Calculated properties

* FeSb<sub>3</sub> skutterudite, Fe<sub>Sb</sub><sup>0</sup> defect, calculated in a cell of 32 atoms: optB88-vdW near-Fermi-level density of states (DOS, window half-width ≈ 0.4 eV) 0.811 states/eV per atom, DOS spin polarization near E<sub>F</sub> -46.73 %, M<sub>tot</sub> per cell 8.768 μ_B, maximum local spin moment 2.476 μ_B
* Ta<sub>2</sub>CS<sub>2</sub>, 2D form: rev-vdW-DF2 near-Fermi-level density of states (DOS, window half-width ≈ 0.4 eV) 0.265 states/eV per atom
* In2GaNAs2 [P3m1], neutral In-on-Ga antisite, 24-atom cell: PBE near-Fermi-level density of states (DOS, window half-width ≈ 0.4 eV) 0.107 states/eV per atom
* MnP-type PtSi, C<sub>i</sub><sup>0</sup> defect, calculated in a cell of 32 atoms: PBEsol near-Fermi-level density of states (DOS, window half-width ≈ 0.4 eV) 0.269 states/eV per atom
* Hf2TiCN2 [P3m1]: MS2 near-Fermi-level density of states (DOS, window half-width ≈ 0.4 eV) 0.281 states/eV per atom
* NiSbS [#198], Pb<sub>Sb</sub> defect, 12.5% Pb substitution: r²SCAN near-Fermi-level density of states (DOS, window half-width ≈ 0.4 eV) 0.454 states/eV per atom
* Al<sub>4</sub>B<sub>4</sub>P<sub>5</sub>N<sub>3</sub> [#44]: LDA near-Fermi-level density of states (DOS, window half-width ≈ 0.4 eV) 0.111 states/eV per atom
* PtPdSi2 [P21/m], neutral Si interstitial, 32-atom cell: r²SCAN near-Fermi-level density of states (DOS, window half-width ≈ 0.4 eV) 0.285 states/eV per atom
* Ti<sub>2</sub>AgCu [#99]: PBEsol near-Fermi-level density of states (DOS, window half-width ≈ 0.4 eV) 0.603 states/eV per atom
* LiPd<sub>2</sub>Sn [#225], Au<sub>Pd</sub> defect, 1 in every 16 substituted: PBEsol near-Fermi-level density of states (DOS, window half-width ≈ 0.4 eV) 0.401 states/eV per atom
* CoCuSi2 [Pmc21]: optB86b-vdW near-Fermi-level density of states (DOS, window half-width ≈ 0.4 eV) 0.315 states/eV per atom
* W<sub>4</sub>GeSi<sub>7</sub> [#38], Zn<sub>Si</sub> defect (site 3 of 5), 1 in every 14 substituted: PBE near-Fermi-level density of states (DOS, window half-width ≈ 0.4 eV) 0.245 states/eV per atom
* HfZrSe<sub>3</sub>Te [#156]: revTPSS near-Fermi-level density of states (DOS, window half-width ≈ 0.4 eV) 0.186 states/eV per atom
* HfNbC<sub>2</sub> [#123], B<sub>i</sub><sup>0</sup> defect, calculated in a cell of 32 atoms: r²SCAN near-Fermi-level density of states (DOS, window half-width ≈ 0.4 eV) 0.270 states/eV per atom
* NbMo<sub>3</sub>S<sub>8</sub> [#25], P<sub>S</sub> defect (site 3 of 4), 6.25% P substitution: optB88-vdW (remark: doubtful) near-Fermi-level density of states (DOS, window half-width ≈ 0.4 eV) 0.339 states/eV per atom
* TiNiSi2 [P4/mmm], neutral Ni vacancy, 32-atom cell: PBE near-Fermi-level density of states (DOS, window half-width ≈ 0.4 eV) 0.474 states/eV per atom
* ThAu [#63]: PBEsol near-Fermi-level density of states (DOS, window half-width ≈ 0.4 eV) 0.983 states/eV per atom
* Al<sub>2</sub>InGaTe<sub>3</sub>Se [#71]: PBEsol near-Fermi-level density of states (DOS, window half-width ≈ 0.4 eV) 0.375 states/eV per atom
* Li<sub>2</sub>Mg<sub>2</sub>BiAs [#25], V<sub>Mg</sub><sup>0</sup> defect (11-fold site), calculated in a cell of 36 atoms: PBEsol near-Fermi-level density of states (DOS, window half-width ≈ 0.4 eV) 0.179 states/eV per atom
* 1T-IrTe<sub>2</sub>, Bi<sub>Te</sub> defect, 1 in every 18 substituted: rev-vdW-DF2 near-Fermi-level density of states (DOS, window half-width ≈ 0.4 eV) 0.448 states/eV per atom
* PtPdSi [#119]: r²SCAN near-Fermi-level density of states (DOS, window half-width ≈ 0.4 eV) 0.398 states/eV per atom
* NbMoAl<sub>10</sub> [#148]: PBE near-Fermi-level density of states (DOS, window half-width ≈ 0.4 eV) 0.232 states/eV per atom
* NiAs-type CrSb, (11-20) slab, 8.0 Å thick: revPBE near-Fermi-level density of states (DOS, window half-width ≈ 0.4 eV) 0.572 states/eV per atom, DOS spin polarization near E<sub>F</sub> 42.68 %, maximum local spin moment 3.732 μ_B
* NbPb<sub>2</sub> [#180], Mo<sub>Nb</sub> defect, 11.1% Mo substitution: optB88-vdW near-Fermi-level density of states (DOS, window half-width ≈ 0.4 eV) 0.588 states/eV per atom